Calculated properties

With DFT-r2SCAN, we obtain for a neutral In vacancy in InGa3As2Sb2 [C2] (32-atom cell) an avg. 1NN radial relaxation around the defect (+ outward, − inward) of -0.304 Å and a largest displacement magnitude among host-lattice atoms of 0.492 Å.

With DFT-r2SCAN, we obtain for a neutral C vacancy (site 3 of 4) in SnSi7C8 [C2] (48-atom cell) (remark: doubtful: the run may have ended in a false, metastable or unconverged electronic or spin state) an avg. 1NN radial relaxation around the defect (+ outward, − inward) of -0.012 Å and a largest displacement magnitude among host-lattice atoms of 0.177 Å.

With DFT-r2SCAN, we obtain for the neutral V_Ca defect (16-fold site) in Ag2 Al7 Ca3 [#166] (48-atom host supercell) an avg. 1NN radial relaxation around the defect (+ outward, − inward) of -0.026 Å and a largest displacement magnitude among host-lattice atoms of 0.118 Å.

With DFT-HSE06, we obtain for the neutral V_F defect (next to 2 Ca, 8 F, 1 La and 1 Na) in Ca1 F6 La1 Na1 [#143] (27-atom host supercell) an avg. 1NN radial relaxation around the defect (+ outward, − inward) of 0.011 Å and a largest displacement magnitude among host-lattice atoms of 0.076 Å.

With DFT-r2SCAN, we obtain for the neutral Zn_Cd defect in Cd6 Mg1 Se8 Zn1 [#119] (32-atom host supercell) an avg. 1NN radial relaxation around the defect (+ outward, − inward) of -0.152 Å and a largest displacement magnitude among host-lattice atoms of 0.155 Å.

With DFT-PBEsol, we obtain for the neutral V_Li defect (11-fold site) in alpha-lithium antimonide (biaxially strained by +2.4% in the (0001) plane, cell of 24 atoms) an avg. 1NN radial relaxation around the defect (+ outward, − inward) of -0.071 Å and a largest displacement magnitude among host-lattice atoms of 0.258 Å.

With r2SCAN+D3(BJ), we obtain for a neutral Se-on-Hg antisite in HgSe [Pnma] (32-atom cell) an avg. 1NN radial relaxation around the defect (+ outward, − inward) of 0.029 Å and a largest displacement magnitude among host-lattice atoms of 0.255 Å.

Calculations on the neutral V_C defect (site 5 of 6) in C6 Nb2 Si3 W1 [#156] (48-atom host supercell) with DFT-r2SCAN yield an avg. 1NN radial relaxation around the defect (+ outward, − inward) of -0.248 Å and a largest displacement magnitude among host-lattice atoms of 0.276 Å.

Calculations on the neutral V_N defect (site 1 of 8) in In1 N8 Sc6 Y1 [#160] (48-atom host supercell) with DFT-r2SCAN yield an avg. 1NN radial relaxation around the defect (+ outward, − inward) of 0.108 Å and a largest displacement magnitude among host-lattice atoms of 0.112 Å.

Calculations on a neutral Au vacancy in ScNi4Au [F-43m] (24-atom cell) with DFT-r2SCAN yield an avg. 1NN radial relaxation around the defect (+ outward, − inward) of -0.009 Å and a largest displacement magnitude among host-lattice atoms of 0.095 Å.

Calculations on a neutral P-on-In antisite in InAl3PAs3 [Pmm2] (32-atom cell) with DFT-HSE06 yield an avg. 1NN radial relaxation around the defect (+ outward, − inward) of -0.081 Å and a largest displacement magnitude among host-lattice atoms of 0.112 Å.

Calculations on the neutral V_Ca defect (14-fold site) in Al1 Ca5 Ga2 [#69] (32-atom host supercell) with DFT-r2SCAN yield an avg. 1NN radial relaxation around the defect (+ outward, − inward) of -0.035 Å and a largest displacement magnitude among host-lattice atoms of 0.215 Å.

Calculations on the neutral V_Al defect in Al1 Ga1 S3 [#62] (40-atom host supercell) with DFT-r2SCAN (remark: doubtful: the cell, or its vacuum, may be too small for this result) yield an avg. 1NN radial relaxation around the defect (+ outward, − inward) of 0.197 Å and a largest displacement magnitude among host-lattice atoms of 0.784 Å.

With DFT-r2SCAN, we obtain for the neutral La_Au defect (next to 3 Au) in Au3 Cu1 La2 [#25] (24-atom host supercell) an avg. 1NN radial relaxation around the defect (+ outward, − inward) of 0.074 Å and a largest displacement magnitude among host-lattice atoms of 0.529 Å.

With DFT-r2SCAN, we obtain for the neutral V_Ag defect in Ag4 Au4 Sn1 [#139] (27-atom host supercell) an avg. 1NN radial relaxation around the defect (+ outward, − inward) of -0.049 Å and a largest displacement magnitude among host-lattice atoms of 0.193 Å.

With DFT-r2SCAN, we obtain for a neutral Cu-on-Ni antisite in Ni2CuSb [Fm-3m] (32-atom cell) an avg. 1NN radial relaxation around the defect (+ outward, − inward) of 0.025 Å and a largest displacement magnitude among host-lattice atoms of 0.050 Å.

With DFT-HSE06, we obtain for the neutral v_V defect (4-fold site) in Mg1 O10 V4 [#2] (30-atom host supercell) an avg. 1NN radial relaxation around the defect (+ outward, − inward) of 0.501 Å and a largest displacement magnitude among host-lattice atoms of 0.940 Å.

Calculations on the neutral V_Mo defect in Ge2 Mo1 Si2 W1 [#38] (36-atom host supercell) with DFT-r2SCAN yield an avg. 1NN radial relaxation around the defect (+ outward, − inward) of -0.045 Å and a largest displacement magnitude among host-lattice atoms of 0.199 Å.

With DFT-r2SCAN, we obtain for the neutral V_K defect in Cl6 Ir1 K2 Na1 [#87] (30-atom host supercell) an avg. 1NN radial relaxation around the defect (+ outward, − inward) of 0.033 Å and a largest displacement magnitude among host-lattice atoms of 0.138 Å.

With r2SCAN+rVV10, we obtain for the neutral V_Pd defect (next to 1 Se and 5 Te) in Pd2 Se1 Te3 [#4] (24-atom host supercell) an avg. 1NN radial relaxation around the defect (+ outward, − inward) of -0.006 Å and a largest displacement magnitude among host-lattice atoms of 0.136 Å.

With DFT-r2SCAN, we obtain for the neutral V_Hf defect (next to 3 C and 3 N) in C3 Hf6 N2 O1 [#2] (36-atom host supercell) an avg. 1NN radial relaxation around the defect (+ outward, − inward) of 0.099 Å and a largest displacement magnitude among host-lattice atoms of 0.131 Å.

Calculations on the neutral V_S defect (2-fold site) in Bi2 Ge1 Mn1 S6 [#146] (30-atom host supercell) with DFT-r2SCAN (remark: not the ground state; doubtful: the cells may differ in a second way, such as a distortion that only some of them made, so their differences needn't come from the stated change) yield an avg. 1NN radial relaxation around the defect (+ outward, − inward) of 0.177 Å and a largest displacement magnitude among host-lattice atoms of 0.434 Å.

With DFT-r2SCAN, we obtain for the neutral V_N defect in C1 Hf1 N3 Ti3 [#221] (32-atom host supercell) an avg. 1NN radial relaxation around the defect (+ outward, − inward) of 0.080 Å and a largest displacement magnitude among host-lattice atoms of 0.107 Å.

Calculations on a neutral Se vacancy in MnNiSe2O8 [P-3m1] (36-atom cell) with DFT-r2SCAN (remark: not the ground state; doubtful) yield an avg. 1NN radial relaxation around the defect (+ outward, − inward) of -0.067 Å and a largest displacement magnitude among host-lattice atoms of 0.681 Å.

Calculations on the neutral V_Cu defect (site 2 of 2) in Ca1 Cu6 Pd6 [#12] (26-atom host supercell) with DFT-r2SCAN yield an avg. 1NN radial relaxation around the defect (+ outward, − inward) of -0.032 Å and a largest displacement magnitude among host-lattice atoms of 0.076 Å.

Calculations on the neutral V_Ba defect in Al4 Ba2 Ga1 Si3 [#115] (30-atom host supercell) with DFT-r2SCAN yield an avg. 1NN radial relaxation around the defect (+ outward, − inward) of -0.057 Å and a largest displacement magnitude among host-lattice atoms of 0.137 Å.

With DFT-r2SCAN, we obtain for a neutral Ca vacancy in Ca2LuSbO6 [R-3] (40-atom cell) an avg. 1NN radial relaxation around the defect (+ outward, − inward) of 0.196 Å and a largest displacement magnitude among host-lattice atoms of 0.416 Å.

Calculations on the neutral V_Cu defect (next to 10 Cu and 2 Ni) in Co1 Cu5 Ni2 [#6] (32-atom host supercell) with DFT-r2SCAN yield an avg. 1NN radial relaxation around the defect (+ outward, − inward) of -0.024 Å and a largest displacement magnitude among host-lattice atoms of 0.056 Å.

With DFT-r2SCAN, we obtain for a neutral P vacancy (site 4 of 4) in InAl7P4As4 [Pm] (32-atom cell) an avg. 1NN radial relaxation around the defect (+ outward, − inward) of -0.139 Å and a largest displacement magnitude among host-lattice atoms of 0.702 Å.

With DFT-r2SCAN, we obtain for the neutral V_Pb defect in As1 Pb1 Rb1 [#186] (24-atom host supercell) an avg. 1NN radial relaxation around the defect (+ outward, − inward) of -0.124 Å and a largest displacement magnitude among host-lattice atoms of 0.164 Å.

Calculations on a neutral S vacancy (next to 2 Cd and 4 Mg) in Mg2Cd2S3Te [Cmmm] (32-atom cell) with DFT-PBEsol yield an avg. 1NN radial relaxation around the defect (+ outward, − inward) of 0.275 Å and a largest displacement magnitude among host-lattice atoms of 0.363 Å.

Calculations on the neutral V_Se defect (site 1 of 6) in Cd5 Se6 Zn1 [#156] (36-atom host supercell) with DFT-r2SCAN yield an avg. 1NN radial relaxation around the defect (+ outward, − inward) of -0.498 Å and a largest displacement magnitude among host-lattice atoms of 0.772 Å.